Zn$_{7}$Al [I4/mmm, no. 139], (100) slab, 3.9 Å film; r2SCAN; mean distance to the nearest neighbour: 2.675 Å; distance between the film's outermost nuclei: 2.206 Å; shortest distance between two atoms: 2.661 Å
CsNaTlBi [R3m, no. 160], Sn$_\text{Bi}$, 1 in 8; HSE06; substitution energy: 1.11 eV